Calculated properties

Formula & System & Method & Remark & Result \\
\hline
ordinary Al–O bond in the vicinity of the interface of amorphous Al$_{2}$O$_{3}$ on amorphous InGaZnO$_{4}$ & 0.3 Å into the amorphous InGaZnO4 from interface 1, total charge 0, reaction: among the atoms of Al-O + H2, a step that breaks In-O, Zn-O, Zn-O and H-H and forms Zn-O, Zn-H, Zn-O and O-H & r²SCAN+rVV10 & one path at one site in one model; not checked against measurements & ΔE$_{IS}$ vs. neutral site + H$_{2}$(g) 0.23 eV; final-state energy on the reaction path, measured from the unreacted neutral site and isolated H$_{2}$ 1.09 eV \\
regular Si-N bond near the interface of nitrided SiO2 on Si(001) & 1.5 Å into the amorphous SiO2 from interface 1, total charge 0, reaction: Si-N + H2 → Si-H + H-N & hybrid DFT (HSE06) & one path at one site in one model; may include a change elsewhere in the stack; the reactants have a lower arrangement; not checked against measurements & ΔE$_{IS}$ vs. neutral site + H$_{2}$(g) 0.44 eV \\
V_O near the GeO$_{2}$/Ge(001) interface & 5.1 Å into the amorphous GeO2 from interface 2, total charge 0, reaction: Ge-Ge + H2 → Ge-H + H-Ge & HISS & one path at one site in one model; may include a change elsewhere in the stack; not checked against measurements & ΔE$_{IS}$ vs. neutral site + H$_{2}$(g) 0.04 eV; transition-state energy relative to the isolated neutral site and gas-phase H$_{2}$ 1.68 eV; final-state energy on the reaction path, measured from the unreacted neutral site and isolated H$_{2}$ -1.24 eV \\
ordinary Hf–O bond in the vicinity of the interface of amorphous HfO$_{2}$ on amorphous InGa$_{3}$Zn$_{2}$O$_{8}$ & 1.7 Å into the amorphous HfO2 from interface 1, total charge 0, reaction: Hf-O + H2 → Hf-H + H-O & DFT (r2SCAN) & one path at one site in one model; not checked against measurements & ΔE$_{IS}$ vs. neutral site + H$_{2}$(g) 0.35 eV; transition-state energy relative to the isolated neutral site and gas-phase H$_{2}$ 1.66 eV; final-state energy on the reaction path, measured from the unreacted neutral site and isolated H$_{2}$ 1.01 eV \\